DFT results

## bare tetragonal SrTiO3(001), SrO-ended, ordered monolayer of the carboxylic acid C7H6O2 (R-COOH → RCOO* + H*, R = phenyl, H* on a surface anion), molecular coverage 4.95 nm⁻², 3 per periodic cell
rev-vdW-DF2 results
remark: this kind of calculation missed its lab check
molecular layer thickness, taken as the vertical distance from the uncoated surface's top atom to the layer's top atom, H not counted: 6.8 Å